DFT results

Formula, Case, Functional, Remark, Classical capture barrier from the configuration-coordinate curves (electron capture at charge -1) [eV]
3C-silicon carbide, "Ag dopant on a Si site (Ag_{Si}), total magnetic moment 2 μB for q = -1 and 1 μB for q = -2", HISS, "the spin is unsure; from an extrapolated curve; such barriers missed their lab check, and real ones can be far lower", 0.01